Computed values

DFT-HSE06 gives ZnPt$_2$YSr (No. 22) an average volume per atom of 23.2 Å³ per atom.

DFT-r2SCAN gives ordered Ta$_{0.5}$Nb$_{0.5}$Pt (No. 12) (+2.4% biaxial strain in the (001) plane) a d$_{max}$ from Pt to its first coordination shell of 2.956 Å and an out-of-plane strain normal to (001) of -1.727 %.

DFT-r2SCAN predicts that Cu$_4$Ti$_3$ (No. 139) (-2% biaxial strain in the (001) plane) has an out-of-plane strain normal to (001) of 2.328 %.

DFT-r2SCAN predicts that AlGaZnS$_2$O$_2$ (No. 5) has a lowest q = 0 optical phonon frequency ν$_{opt}$ (minus sign if imaginary) of 109.1 cm^-1.